Compound & Symmetry & System & Functional & Remark & Surface energy γ [J/m^2] \\
\hline
Be2TeSe & Pna21 & (320) surface & r²SCAN & - & 0.4 \\
HgZn10Tl & I41/amd & (110) surface & r²SCAN & - & 0.6 \\
Tl$_{2}$Sb$_{2}$O(PO$_{4}$)$_{2}$ & P2$_{1}$2$_{1}$2, No. 18 & (001) face & r²SCAN & - & 0.3 \\
WMo$_{6}$ & R$\bar{3}$m, No. 166 & (21$\bar{3}$7) face & r²SCAN+D4 & - & 3.5 \\
Cd$_{2}$Sb$_{2}$O$_{4}$IBr & Pm, No. 6 & (001) face & r²SCAN+rVV10 & - & 0.2 \\
In5Pb2Te2 & P4/nmm & (001) surface & r²SCAN+rVV10 & - & 0.3 \\
PbTa$_{2}$O$_{6}$ & R$\bar{3}$m, No. 166 & (02$\bar{2}$1) face & r²SCAN & - & 1.1 \\
CdZnS2 & I-42d & (110) surface & r²SCAN+rVV10 & - & 0.6 \\
CdAlSiAs$_{3}$ & P3$_{1}$, No. 144 & (10$\bar{1}$0) face & r²SCAN & may be polar & 0.7 \\
hexagonal Y$_{2}$O$_{2}$S & - & (0001) face & r²SCAN & - & 1.1 \\
Ba$_{2}$Pd & P4$_{2}$/mnm, No. 136 & (310) face & GGA-PBEsol & - & 0.6 \\
GeSi$_{7}$C$_{8}$ & P6$_{3}$mc, No. 186 & (11$\bar{2}$0) face & r²SCAN & - & 3.0 \\
NaNb3O5F6 & P6322 & (10-11) surface & r²SCAN & - & 0.5 \\
Sr3Hg2H4 & I4/mmm & (107) surface & r²SCAN & - & 0.6 \\
Mn3Ni2Rh & P-3m1 & (10-13) surface & r²SCAN & - & 2.3 \\
CaLa$_{2}$Si$_{2}$S$_{2}$ & R$\bar{3}$m, No. 166 & (01$\bar{1}$5) face & r²SCAN & - & 0.9 \\
YSc$_{2}$Zr$_{2}$N$_{5}$ & C2/m, No. 12 & (201) face & r²SCAN & - & 1.8 \\
MoTc2Si & P4/mmm & (211) surface & GGA-PBEsol & - & 2.7 \\
TiNiCu2 & I4/mmm & (111) surface, no spin & r²SCAN & - & 2.1 \\
InAl$_{2}$Sb$_{3}$ & P$\bar{4}$m2, No. 115 & (001) face & r²SCAN+rVV10 & may be polar & 0.9 \\
CaCu$_{4}$Au & P$\bar{6}$m2, No. 187 & (20$\bar{2}$1) face & r²SCAN & - & 1.2 \\
Sc7B10S2 & P-6m2 & (10-17) surface & r²SCAN & - & 1.9 \\
sphalerite-type CdSe & - & (110) face & r²SCAN & - & 0.4 \\
MoAs$_{2}$Te$_{2}$ & P3m1, No. 156 & (01$\bar{1}$3) face & r²SCAN+rVV10 & may be polar & 0.8 \\
Nb4CAs3 & P63/mmc & (10-11) surface & r²SCAN & - & 2.1 \\
Be$_{2}$SnGeP$_{4}$ & I$\bar{4}$, No. 82 & (114) face & r²SCAN & may be polar & 1.1 \\
GeSi$_{4}$C$_{5}$ & I$\bar{4}$m2, No. 119 & (001) face & r²SCAN & - & 3.2 \\
alpha-MoO3 & Pnma & (100) surface & r²SCAN+rVV10 & - & 0.2 \\
BiV$_{3}$O$_{9}$ & C2/c, No. 15 & (111) face & r²SCAN+rVV10 & may be polar & 0.4 \\
Be$_{3}$TeSe$_{2}$ & Cmc2$_{1}$, No. 36 & (310) face & r²SCAN+rVV10 & - & 0.6 \\
AgCu2TaTe4 & P-42m & (001) surface & r²SCAN+rVV10 & - & 0.5 \\
KCaCdAlS$_{4}$ & Pc, No. 7 & (110) face & r²SCAN & - & 0.4 \\